DFT results

| compound | space group | method | relative energy vs. the P63/mmc polymorph [meV per atom] |
|---|---|---|---|
| barium hydride (BaH2) | Fm-3m | GGA-PBE | 6.29 |
| cubic strontium titanium oxide | - | GGA-PBEsol | -46.80 |